{"compound": "ZnAl2GeAs4", "space_group": "Cmc21", "method": "DD-r²SCANH with spin-orbit coupling", "computed band gap Eg [eV]": 0.81}